Q: What does TM give for GaNi<sub>2</sub>Pd in P4/mmm?
A: The total magnetic moment per atom is 0.2 Bohr magnetons per atom.

Task: estimate the PBEsol result for ordered Zn<sub>2</sub>Sn<sub>0.75</sub>Ge<sub>0.25</sub>O<sub>4</sub> in Cm.
Answer: heat of formation -1.5 eV atom⁻¹

Q: What does r²SCAN+SOC give for Bi<sub>2</sub>AgLa in P4/nmm?
A: The heat of formation is -0.7 eV atom⁻¹.

Task: estimate the CAM-B3LYP result for RbSrBiBr6 in P312.
Answer: lowest zone-center optical phonon frequency (negative if imaginary) 22.97 cm^-1

Task: estimate the LDA result for scheelite-type YAsO4 in I41/a.
Answer: low-frequency dielectric constant 13

Task: estimate the PBEsol result for Mg3Mo2WRh6 in Cmmm.
Answer: mean density of states in a window of roughly ±0.4 eV centred on E<sub>F</sub> 0.620 states/eV per atom, Hill shear modulus 99.56 GPa, Hill-averaged Young's modulus 251.6 GPa, largest normal-mode wavenumber at the simulation cell's Brillouin-zone center 334.4 cm^-1, mixing energy relative to MgWRh<sub>2</sub> and MgMoRh<sub>2</sub> in the P4/mmm structure -2.478 meV per atom and Poisson's ratio (Hill) 0.263

Q: What does PBEsol give for Mg2STe in P3m1 (remark: without LO-TO splitting)?
A: The top zone-centre optical mode is 384 cm^-1.

Task: estimate the r²SCAN+D3(BJ) result for InScRbCsO<sub>4</sub> in P2/m.
Answer: lowest zone-center optical phonon frequency (negative if imaginary) 63.60 cm^-1, orientationally averaged electronic relative permittivity ε<sub>r</sub>,∞ 3.961 and directionally averaged long-wavelength refractive index 1.990